Cl at the Σ9 (221)[1-10] symmetric tilt grain boundary in fcc Cu, substitutional solute on the Cu site, 5.21 atoms nm⁻² by r²SCAN (remark: the solute changed the boundary's structure) -> d_min(Cl-Cu) 2.37 Å, minimum Cl–Cl separation 2.53 Å, Bader charge qB of the Cl impurity -0.49 e, segregation-induced normal expansion of the grain boundary, relative to the undecorated boundary 0.38 Å